Na₂PtS₂ (Cmc2₁, no. 36)
functional: r²SCAN
cohesive energy Ec including the spin-orbit interaction: 3.65 eV per atom

CaMg₂N₄W (Pmn2₁, no. 31)
functional: r²SCAN
cohesive energy Ec including the spin-orbit interaction: 5.17 eV per atom

Na₅O₆Os (C2/m, no. 12)
functional: r²SCAN
cohesive energy Ec including the spin-orbit interaction: 4.14 eV per atom

MgO₄PtZn (Imma, no. 74)
functional: r²SCAN
cohesive energy Ec including the spin-orbit interaction: 4.47 eV per atom

α-PtO2 (P-3m1)
functional: r2SCAN+rVV10
cohesive energy Ec including the spin-orbit interaction: 4.39 eV per atom

Ca₂O₇Ta₂ (C2/m, no. 12)
functional: r²SCAN
cohesive energy Ec including the spin-orbit interaction: 6.82 eV per atom

HfSi2O6 (C2/c)
functional: r²SCAN
cohesive energy Ec including the spin-orbit interaction: 6.85 eV per atom

CuS₃Ta (Pnma, no. 62)
functional: r²SCAN
cohesive energy Ec including the spin-orbit interaction: 4.96 eV per atom

Ca3Hf2ZrN6 (C2/m)
functional: r²SCAN
cohesive energy Ec including the spin-orbit interaction: 6.18 eV per atom

HfO₄Ti (I4̄m2, no. 119)
functional: r²SCAN
cohesive energy Ec including the spin-orbit interaction: 7.19 eV per atom

N₃ScW (P2₁/m, no. 11)
functional: r²SCAN
cohesive energy Ec including the spin-orbit interaction: 6.33 eV per atom

KTaO3 (Pm-3m)
functional: r²SCAN
cohesive energy Ec including the spin-orbit interaction: 6.30 eV per atom

N₂W (Fd3̄m, no. 227)
functional: r²SCAN
cohesive energy Ec including the spin-orbit interaction: 6.01 eV per atom

FO₇Ta₃ (Cmmm, no. 65)
functional: r²SCAN
cohesive energy Ec including the spin-orbit interaction: 7.09 eV per atom

HfLi₂O₃ (C2/c, no. 15)
functional: r²SCAN
cohesive energy Ec including the spin-orbit interaction: 5.96 eV per atom

HfS₅Y₂ (Pnma, no. 62)
functional: r²SCAN
cohesive energy Ec including the spin-orbit interaction: 5.77 eV per atom

CaHfO₅Si (C2/c, no. 15)
functional: r²SCAN
cohesive energy Ec including the spin-orbit interaction: 6.84 eV per atom

double perovskite La₂NaO₆Ta
functional: r²SCAN
cohesive energy Ec including the spin-orbit interaction: 6.68 eV per atom

Al2HfO5 (Cmcm)
functional: r²SCAN
cohesive energy Ec including the spin-orbit interaction: 6.82 eV per atom

Lu₆O₁₂W (R3̄, no. 148)
functional: r²SCAN
cohesive energy Ec including the spin-orbit interaction: 7.10 eV per atom

calciotantite (CaO₁₁Ta₄)
functional: r²SCAN
cohesive energy Ec including the spin-orbit interaction: 7.17 eV per atom

KLaNaO₅Ta (P4/nmm, no. 129)
functional: r²SCAN
cohesive energy Ec including the spin-orbit interaction: 6.05 eV per atom

K₃O₄Pt₂ (Cmcm, no. 63)
functional: r²SCAN
cohesive energy Ec including the spin-orbit interaction: 3.91 eV per atom

Ca₄O₉Ta₂ (P3̄c1, no. 165)
functional: r²SCAN
cohesive energy Ec including the spin-orbit interaction: 6.59 eV per atom